Simulation summary

Calculations on rhombohedral manganese bismuth aluminum oxide MnBi2AlO6 (R3) with BEEF-vdW yield a formation enthalpy of -1.78 eV atom⁻¹.

Calculations on trigonal silver platinum boride AgPtB (P-3m1) (uniaxially strained by -2% along [11-20]) with LDA (remark: doubtful: the cells may differ in a second way, such as a distortion that only some of them made, so their differences needn't come from the stated change) yield an electronic DOS in a window of about ±0.4 eV centered on the Fermi energy of 0.341 states/eV per atom.

Calculations on rhombohedral intermetallic ZrMnZn3Hg (R3m) (uniaxially strained by +2.4% along [0001]) with HSE12s yield an electronic DOS in a window of about ±0.2 eV centered on the Fermi energy of 0.454 states/eV per atom, an electron spin polarization in an energy window around EF of -0.28 % and a highest spin moment of any atom of 4.485 μ_B.

With HSE06+D3, we obtain for rhombohedral tin scandium telluride SnSc6Te10 (R-3m) (-1.5% biaxial strain parallel to (0001)) a unit-cell parameter a of 4.100 Å, a cell parameter along the c axis of 104.5 Å, a ρ of 5.449 g/cm³, an average nearest-neighbor distance of 2.888 Å, a shortest bond length from Sn to its first coordination sphere of 3.096 Å and a longest Sn–X distance (X = first-shell neighbor) of 3.096 Å.

Calculations on MgZn2O3 (I-4m2) (+1% biaxial strain in the (110) plane) with rigid-ion Morse (force field) yield an E_strain of 0.500 meV atom⁻¹ and an average in-plane stress (tensile positive) of 0.664 GPa.

With HSE06, we obtain for tetragonal neodymium cuprate (I4/mmm) (remark: doubtful: the run may have ended in a false, metastable or unconverged electronic or spin state) an electronic DOS in a window of about ±0.2 eV centered on the Fermi energy of 0.691 states/eV per atom and an electron spin polarization in an energy window around EF of 91.44 %.

Calculations on monoclinic bismuth chromium iodide BiCrI6 (C2) with LAK yield a reciprocal of the direction-averaged inverse hole effective mass of 1.350 m₀ and a highest spin moment of any atom of 3.157 μ_B.

Calculations on C5H6N2O4 (P-1) with HSE06+D3 yield a longest O–X distance (X = first-shell neighbor) of 1.261 Å.

Calculations on orthorhombic intermetallic Co3Pt5 (Cmmm) (spin-unpolarized) with LDA yield an electronic DOS in a window of about ±0.4 eV centered on the Fermi energy of 2.043 states/eV per atom.

With PBEsol, we obtain for monoclinic Ta2InSe2S2 (Cm) an electronic DOS in a window of about ±0.4 eV centered on the Fermi energy of 0.428 states/eV per atom and an energy per atom referenced to the Imm2 atomic arrangement of 4.944 meV atom⁻¹.

With r2SCAN, we obtain for orthorhombic hafnium zirconium nickel arsenide HfZrNi8As4 (Cmmm) (-1% biaxial strain parallel to (100)) a cell volume per atom of 13.0 Å³/atom.

With r2SCAN, we obtain for Sr2AuZn (P21/m) (+1.5% biaxial strain in the (001) plane) a calculated E_gap of 0.00 eV.